Computed values

Task: estimate the HSE06 hybrid DFT result for interstitial H near the orthorhombic Hf0.5Zr0.5O2(100)/amorphous Al2O3 interface (distance to interface 1 = 3.6 Å, in a-Al2O3, CN(O) = 1 at q = +1, CN(Al) = 2 at q = -1) (remark: one site in one model; this method missed its lab check).
Answer: isotropic hyperfine coupling constant A_iso of the 1H nucleus with the most spin density, charge state 0 1038.4 MHz

Task: estimate the HSE06 hybrid DFT result for interstitial H near the interface of Al2O3 on Al0.25Ga0.75N(0001) (5.0 Å into the Al0.25Ga0.75N from interface 2, the N face, (000-1), of Al0.25Ga0.75N against Al2O3, bonded to 1 N at charge +1, bonded to 1 Al + 2 Ga at charge -1) (remark: one site in one model; this method missed its lab check).
Answer: isotropic hyperfine coupling constant A_iso of the 1H nucleus with the most spin density, charge state 0 1188.9 MHz